{"compound": "Ti3GeO8", "space_group": "P2", "system": "S substituting for O (site 4 of 4), 1 in 32", "method": "DD-RSH-CAM", "theoretical width of the largest electronic gap close to E_F [eV]": 3.605, "theoretical electronic gap between occupied and empty levels [eV]": 3.605}